Computed values

[DFT-PBEsol] ClIn₃O₄ in P4/mmm: volume = 15.4 Å³/atom
[DFT-PBEsol] orthorhombic HfO₃Sr in Pnma, +1.2% equibiaxial strain in (001): energy relative to the unstrained cell = 3.297 meV/atom, mean in-plane stress, positive in tension = 3.427 GPa
[SevenNet-l3i5 (machine-learned potential)] CsF₆SnTl in P3m1: elastic constant C44 = 6.67 GPa
[GW (G0W0 from PBE)] InGa2AlS6 in R3: computed smallest direct gap = 2.273 eV
[DFT (LDA)] In₃PSb₂ in I4/mmm, pressurized to 1 GPa: density of states within about 0.2 eV of the Fermi level = 0.551 states/eV per atom
[DFT-r2SCAN] AuCdF₆V in P3̄1c: magnetic moment = 0.22 μB/atom
[r2SCAN+D3(BJ)] ZrTaSnSe6 in P3m1, +0.5% uniaxial strain along [11-20]: lattice constant a = 3.704 Å, lattice constant c = 18.59 Å, density = 6.483 g/cm³, mean distance to the nearest neighbour = 2.661 Å, shortest distance from Ta to its first shell of neighbours = 2.633 Å, longest distance from Ta to its first shell of neighbours = 2.637 Å
[DFT-PBE] Cl₂F₄K₂Re in P4/mmm: spin polarisation near the Fermi level = -4.99 %, largest spin moment on one atom = 2.981 μB
[DFT-PBEsol] ordered PbSnS₁.₂Te₀.₈ in Cm: shortest distance from Te to its first shell of neighbours = 3.015 Å, longest distance from Te to its first shell of neighbours = 3.285 Å
[DFT-PBEsol] GeWO5 in Pmma (remark: doubtful): density of states within about 0.4 eV of the Fermi level = 0.176 states/eV per atom
[DFT-PBE] Er5Ni2In4 in Pbam: formation energy = -0.53 eV/atom
[DFT-PBE] BFe in I4₁/amd, keeping the MoB lattice: magnetic moment = 1.14 μB/atom [measured: unstrained BFe (BFe type, Pnma): saturation moment per atom 0.56 μB (bulk magnetic measurements)]